Calculated properties

Ba6MgIn3 (P21/m) / r2SCAN / ρ × λ (worst axis): 81.8 ×10⁻¹⁶ Ω m²
Ta₃Fe₈Al (P3m1, #156) / r2SCAN / total spin moment (SOC included): 15.74 μB per formula unit
V₅W₄Pd (P4/mmm, #123) / r2SCAN / reflectance (λ = 450 nm): 54 % / reflectance (λ = 550 nm): 56 % / reflectance (λ = 633 nm): 63 % / reflectance (λ = 650 nm): 64 %
La₄Pt₂I₃ (P3̄m1, #164) / r²SCAN+rVV10 / iodine 5p occupation number per atom: 5.2 / mean energy of the filled iodine 5p states measured from the Fermi level: -4.03 eV